* orthorhombic Ga4InN2As3 (space group Imm2, orthorhombic): GGA-PBEsol mean atomic volume 18.3 Å^3/atom
* monoclinic Zn2SSe (space group Cm, monoclinic): GGA-PBEsol relative energy taking the Cm atomic ordering with 44% unlike-species pairs as zero 1.113 meV atom⁻¹
* Zr2Sn3S4Se6 (space group P3m1): rev-vdW-DF2 mean atomic volume 24.7 Å^3/atom
* KRhSe2 (space group R-3m), +1% uniaxial strain along [0001]: r²SCAN mean atomic volume 23.0 Å^3/atom
* trigonal W5Mo4 (space group P-3m1, trigonal), in the Ta4W5 lattice: LDA (VWN) density of states within about 0.2 eV of the Fermi energy 0.564 states/eV per atom
* trigonal PbSi5C3Ge3 (space group P3m1, trigonal): PET-MAD-S 1.6 (machine-learned potential) mean atomic volume 15.8 Å^3/atom
* monoclinic C2H4N2S2 (space group P21/c, monoclinic), at a pressure of 2 GPa: vdW-DF2 theoretical E_gap 2.10 eV
* hexagonal AlW2TaC2 (space group P63/mmc, hexagonal): PET-OMat-S (machine-learned potential) (remark: without LO-TO splitting) top zone-centre optical mode 639 cm^-1
* PuIn3 (space group P4/mmm): WC (remark: not the ground state) theoretical E_gap 0.00 eV
* trigonal Ta2Sn2SSe7 (space group P3m1, trigonal), +1.6% biaxial strain parallel to (0001), zero out-of-plane strain: r2SCAN+D3(BJ) average nearest-neighbour interatomic distance 2.641 Å, d_min(Se–first shell) 2.636 Å, maximum first-shell Se–neighbour separation r_max 2.682 Å
* trigonal Mn2TiSe6 (space group P-3m1, trigonal), in the TiMn2S6 lattice: rev-vdW-DF2 net magnetization 0.54 μB per atom
* monoclinic Sc4PSeS2 (space group P2/m, monoclinic): r²SCAN cell parameter a 6.477 Å, length of lattice vector b 3.742 Å, unit-cell edge length c 6.553 Å, ρ_calc 3.921 g/cm³, average nearest-neighbour interatomic distance 2.616 Å, β angle of the conventional unit cell 109.3 deg